Benchmark for ScCo6Ge6 (P6/mmm)

Lattice constant a: calculated: DFT-PBE 5.051 Å; DFT-r2SCAN 5.001 Å | expt.: 5.056 Å (HfFe6Ge6 type)
Lattice constant c: calculated: DFT-r2SCAN 7.69 Å; DFT-PBE 7.775 Å | expt.: 7.799 Å (HfFe6Ge6 type)